DFT results

Compound & Space group & Functional & Result & experiment \\
\hline
AlCrO2Cl2 & Pmm2 & HSE06+D3 & density 3.208 g/cm³; mean distance to the nearest neighbour 2.054 Å; lattice constant a 3.141 Å; lattice constant b 3.757 Å; lattice constant c 7.979 Å; mean distance from the Cr site to its 6 nearest neighbours 2.090 Å & - \\
Sr2CAs2ClBr & Cm & HSE06 hybrid DFT & density 3.590 g/cm³; mean distance to the nearest neighbour 2.441 Å; lattice constant a 8.938 Å; lattice constant b 5.454 Å; lattice constant c 8.958 Å; β of the conventional cell 106.5 ° & - \\
tetragonal scheelite VBiO$_{4}$ & - & DFT (PBEsol) & density 7.125 g/cm³; mean distance to the nearest neighbour 1.840 Å; lattice constant a 5.107 Å; lattice constant c 11.58 Å; mean distance from the Bi site to its 8 nearest neighbours 2.441 Å & a = 5.147, c = 11.722 Å (tetragonal scheelite type); VBiO4 (pucherite, Pbcn): density = 6.63 g/cm³ (calculated from unit cell, X-ray) \\
Cd$_{6}$STe$_{5}$ & P-3m1, #164 & r2SCAN meta-GGA & density 6.955 g/cm³; mean distance to the nearest neighbour 2.971 Å; lattice constant a 4.219 Å; lattice constant c 20.83 Å; mean distance from the Cd site to its 6 nearest neighbours 2.993 Å & - \\
ordered Ba$_{0.75}$Ca$_{0.25}$ & P4/mmm, #123 & r2SCAN meta-GGA & density 3.149 g/cm³; mean distance to the nearest neighbour 4.224 Å; lattice constant a 5.021 Å; lattice constant c 9.456 Å; mean distance from the Ca site to its 8 nearest neighbours 4.182 Å & - \\
ordered ZnS$_{0.5}$Se$_{0.5}$ & P-4m2, #115 & r2SCAN meta-GGA & density 4.756 g/cm³; mean distance to the nearest neighbour 2.383 Å; lattice constant a 3.911 Å; lattice constant c 11.04 Å; mean distance from the Zn site to its 4 nearest neighbours 2.394 Å & - \\
Al$_{2}$SeSBr$_{2}$ & P-1, #2 & HSE06+D3 & density 3.119 g/cm³; mean distance to the nearest neighbour 2.283 Å; lattice constant a 7.492 Å; lattice constant b 7.501 Å; lattice constant c 8.040 Å; mean distance from the Br site to its first shell of neighbours 2.245 Å & - \\
filled beta-cristobalite-type TaCsN$_{2}$ & Fd-3m, #227 & HSE06 hybrid DFT & density 6.482 g/cm³; mean distance to the nearest neighbour 2.363 Å; lattice constant a 8.882 Å; mean distance from the Ta site to its 4 nearest neighbours 1.923 Å & a = 8.743 Å \\
Sn$_{2}$HfSr$_{2}$BaO$_{9}$ & P3m1, #156 & r2SCAN meta-GGA & density 6.999 g/cm³; mean distance to the nearest neighbour 2.204 Å; lattice constant a 5.802 Å; lattice constant c 7.100 Å; mean distance from the Hf site to its 6 nearest neighbours 2.061 Å & - \\
Be2PdO4 & Cmmm & r2SCAN meta-GGA & density 5.288 g/cm³; mean distance to the nearest neighbour 1.941 Å; lattice constant a 5.342 Å; lattice constant b 7.914 Å; lattice constant c 2.799 Å; mean distance from the Be site to its 6 nearest neighbours 1.949 Å & - \\
InAl7N5AsP2 & Pm & r2SCAN meta-GGA & density 3.653 g/cm³; mean distance to the nearest neighbour 2.016 Å; lattice constant a 6.003 Å; lattice constant b 3.453 Å; lattice constant c 11.20 Å; β of the conventional cell 90.30 ° & - \\
AuLaBaTe$_{3}$ & P2$_{1}$/m, #11 & DFT (PBEsol) & density 6.971 g/cm³; mean distance to the nearest neighbour 3.020 Å; lattice constant a 9.312 Å; lattice constant b 4.513 Å; lattice constant c 9.993 Å; β of the conventional cell 103.8 ° & - \\